First-principles data

Within PET-OMat-S (machine-learned potential), trigonal GeSi5 [P3m1, #156] is found to have a volume of 20.9 Å³ per atom.

Within DFT (PBE), a neutral Si-site vacancy (V_Si) (next to 6 Ni and 3 Pd) in trigonal NiPdSi [P31m, #157] (27-atom cell) is found to have a density of states within about 0.4 eV of the Fermi level of 0.467 states/eV per atom.

trigonal WVSi2C4 [P3m1, #156] was studied in DFT (r2SCAN), where its density of states within about 0.4 eV of the Fermi level equals 0.428 states/eV per atom.

The (11-20) surface plane of rhombohedral Sc2OSeTe [R3m, #160] (5.5 Å film) was studied in DFT (PBE), where its theoretical band gap equals 1.36 eV.

triclinic WRb2O4 [P-1, #2] was studied in DFT (PBEsol), where its lattice constant a equals 6.268 Å, its lattice constant b equals 7.128 Å and its lattice constant c equals 7.843 Å.

The (1 0 0) surface plane of orthorhombic Ga3PAs2 [Imm2, #44] (4.0 Å film) was studied in DFT (PBE), where its ionization potential equals 5.34 eV.

A neutral Br-site vacancy (V_Br) in PbFCl-type CaFBr [P4/nmm, #129] (24-atom cell) was studied in HSE06@PBE, where its theoretical widest gap near the Fermi level equals 4.022 eV, its theoretical gap between filled and empty levels equals 0.615 eV, its net spin moment of the cell equals 1 μB and its largest spin moment on one atom equals 0.024 μB.

A neutral Mo-site vacancy (V_Mo) (next to 6 Se) in hexagonal MoSSe [P-6m2, #187] (24-atom cell) was studied in r²SCAN+D3(BJ), where its mean outward shift of the defect site's first shell of neighbours equals -0.067 Å and its largest shift of a host atom equals 0.068 Å.